According to DD-PBE0 on HSE06 geometries, a substitutional Cr impurity at the Al site in corundum (aluminum(III) oxide) (charge -2, spin 5/2, about C3 symmetry, nucleus: Cr with 3 O at 2.01 Å, part of the defect and with the most spin) (remark: transition-metal guests' couplings missed their lab check; the orbital term is left out, and may be large) has an A<sub>iso</sub>(⁵³Cr) of 16.9 MHz and an anisotropic hyperfine constant b of ⁵³Cr (A∥ = a + 2b) of 1.18 MHz.

At the r²SCAN level, interstitial Zn in tungsten monocarbide (P-6m2) (remark: not checked against measurements) shows a heat of solution of Zn from bulk zinc of 7.33 eV.

According to harmonic transition-state theory on r²SCAN+rVV10//rev-vdW-DF2, the reaction HfH(NH2)CpCl* → Hf(NH2)CpCl* + H* on Hf/N-terminated HfN(100) (remark: the same calculation in rev-vdW-DF2 missed its lab check on barriers) has a log10 of the forward rate coefficient in s⁻¹ at 200 °C of 3.4, a log10 of the forward rate coefficient in s⁻¹ at 300 °C of 5.2, a log10 of the forward rate coefficient in s⁻¹ at 400 °C of 6.4 and a base-10 logarithm of the per-site reverse rate constant in s⁻¹ at 300 °C and unit coverages of 10.3.

At the PBEsol on rescaled r²SCAN geometries level, an isolated [2-1-10] nanowire with a diameter of 0.49 nm, made of Pt<sub>2</sub>Al<sub>3</sub> (P-3m1) (5 atoms per unit cell, composition Al<sub>3</sub>Pt<sub>2</sub>) (remark: not checked against measurements; partly reconstructed from the ideal cut) shows an energy ΔE above the bulk crystalline phase (T = 0 K) of 1.498 eV atom⁻¹ and an excess energy normalized by the nominal surface area at 0 K of 1.85 J m-2.

According to r²SCAN molecular dynamics, one impact of a neutral 15 eV Ar atom on Mo(110), with half a layer of O in threefold hollows (2×1) (incident along the normal, aimed at a point 0.1 Å from the highest Mo atom, on a line that passes 1.77 Å from O 1.1 Å above the top and 1.78 Å from O 1.1 Å above the top, slab at 0 K, depths below the host's highest atom, negative above it) (remark: one trajectory, not a mean) has a distance from the projectile to the nearest atom at 64.5 fs of 2.90 Å, a distance from the projectile to the nearest atom at 77.2 fs of 3.04 Å, a distance from the projectile to the nearest atom at 89.8 fs of 3.05 Å, a distance from the projectile to the nearest atom at 115 fs of 3.41 Å and a distance from the projectile to the nearest atom at 127.5 fs of 3.78 Å.

At the PBEsol ΔSCF on HSE06 geometries level, an N atom (bonded to 3 Si at 1.72 to 1.77 Å; 3.8 Å from the defect's centre; 1.7 Å into the amorphous Si4O5N2 from the interface) at a Si dangling bond (backed by three Si, a model of the Pb1 centre) with added O (charge +1; 0.5 Å into the Si from the interface) in a stack of Si<sub>4</sub>O<sub>5</sub>N<sub>2</sub>/Si(001) stack (remark: atoms' shifts narrowly missed their lab check; one small model of the interface) shows a ΔBE(N 1s) vs. the interior mean of defect-free amorphous Si<sub>4</sub>O<sub>5</sub>N<sub>2</sub> of -0.09 eV, an initial-state component of the N 1s binding-energy shift, referenced to the average peak position inside the pristine a-Si<sub>4</sub>O<sub>5</sub>N<sub>2</sub> of 0.40 eV and a ΔBE(N 1s), final-state component, w.r.t. avg. BE inside defect-free a-Si<sub>4</sub>O<sub>5</sub>N<sub>2</sub> of -0.49 eV.

According to ωB97M-V//r²SCAN+rVV10, the reaction Cu* + pyridine(g) → Cu(py)* (py = pyridine) at a top Cu atom (originally bonded to 3 Cl) on (110) facet of CuCl (in-plane supercell area: 1.60 nm2) (remark: not checked against measurements; the whole slab distorted, so it may not be the real surface) has a reaction energy ΔE for taking up the ligand of -1.17 eV.

At the r²SCAN+rVV10 level, Ga-doped antipolar orthorhombic Pbca ZrO<sub>2</sub> with 6.25% Ga on the cation sites and 1.56% charge-compensating O vacancies on the O sites (epitaxially strained to the (001) plane of the polar phase at -1% biaxial strain, in its own lowest-energy orientation, single Zr<sub>30</sub>Ga<sub>2</sub>O<sub>63</sub> SQS) shows an average Bader charge per Ga atom of 2.00 e, an average Bader charge per Zr atom of 2.69 e and an average Bader charge per O atom of -1.34 e.

At the r²SCAN+rVV10 with PBEsol's Born charges and ε∞ level, rock-salt MgO with 1 Nb for Mg and 3 Li for Mg in 16 formula units (lowest arrangement found, stress-free, space group Fmm2, pseudocubic axes a ≤ b ≤ c, single domain at 0 K and fixed strain) (remark: this method missed its lab check; r2SCAN+rVV10 misses the rise in permittivity seen in real (Be,Mg)O films) shows a smallest principal value of the zero-frequency dielectric tensor of 12.7, a principal static dielectric constant ε<sub>2</sub> (ε<sub>1</sub> ≤ ε<sub>2</sub> ≤ ε<sub>3</sub>) of 12.9 and a static dielectric constant ε<sub>s</sub> (largest principal component) of 13.6.

According to HSE, Rh on Zr's site in monoclinic ZrO2 (P21/c) (charge +2, spin 3/2, about C1 symmetry, nucleus: O with 4 Zr at 2.16 to 2.32 Å, 4.81 Å from the atom with the most spin) (remark: a lower, rearranged state exists) has an isotropic hyperfine parameter a for ¹⁷O of -1.86 MHz, a ¹⁷O anisotropic hfi parameter (A∥ − a)/2 of -1.48 MHz, a ¹⁷O C<sub>Q</sub> of -0.75 MHz, an asymmetry parameter η of 0.80, a Voronoi spin population of the atom of 0.022 electrons and a s-projected spin magnetization within the atom's PAW sphere of 0.001 electrons.

At the PBEsol on HSE06 geometries level, interstitial H paired with a substitutional Ga impurity at the Ti site in rutile titanium(IV) oxide (P4<sub>2</sub>/mnm) (charge -1, spin 1/2, about C1 symmetry, nucleus: Ti with 6 O at 1.95 to 2.04 Å, with the most spin) shows a Voronoi spin population of the atom of 0.374 electrons.

At the rev-vdW-DF2 level, the reaction Sc(Me-amd)Cp2* → Sc(CH3NC(CH3)NCH2)Cp2* + H* on Al/Sc-terminated Al3Sc(111) precovered with 3.4 C2H5 per nm² (2.03 nm² cell, Me-amd: N,N'-dimethylacetamidinate) (remark: this method missed its lab check on clean surfaces' barriers) shows an activation energy from the adsorbed reactant of 1.32 eV and an E<sub>TS</sub> relative to the gas-phase reactant of 0.50 eV.

According to DD-PBE0 on HSE06 geometries, a substitutional Na impurity at the Al site in aluminium nitride (net charge +2, S = 1 spin state, roughly trigonal (C_3v)) (remark: such values missed their lab check; the ground state is unsure; may be spin-contaminated; not corrected for spin contamination) has a spin-spin dipolar zero-field splitting parameter D of 4847 MHz and a spin-spin ZFS parameter abs(E<sub>SS</sub>) of 0.00 MHz.

At the HSE level, O vacancy with added H near the amorphous HfO<sub>2</sub>/amorphous SiO<sub>2</sub> interface (5.5 angstroms inside the HfO<sub>2</sub> (amorphous) from interface 1) (remark: one site in one model; the passivant doesn't stay bonded at the defect) shows a net spin magnetic moment in charge state +2 of 1 μB, a shortest bond length of the H atom, to O, charge state +2 of 0.965 Å, an IAO atomic charge of H for the defect in charge state +2 of 0.39 e and a maximum Hirshfeld spin moment on a single atom (Hf), charge state +2 of 0.33 μB.

According to rev-vdW-DF2//r²SCAN+rVV10, the reaction Pd* + 2 Cl* + 2 THF(g) → Pd vacancy + PdCl2(THF)2(g) at a top Pd atom (originally bonded to 4 Cl) on α-PdCl<sub>2</sub> (110) (in-plane supercell area: 1.55 nm2) (remark: not checked against measurements) has an overall reaction energy per atom removed of 2.32 eV.

At the r²SCAN level, amorphous WO<sub>3</sub> with one added In atom (+3 charge state, Fermi level at the middle of the gap, averaged over supercells using the most stable site in each) (remark: not checked against measurements; a learned potential made the glass; the glass settled further in some cells) shows an incorporation energy with respect to bulk In of -5.20 eV and a solution energy relative to a free In atom of -7.60 eV.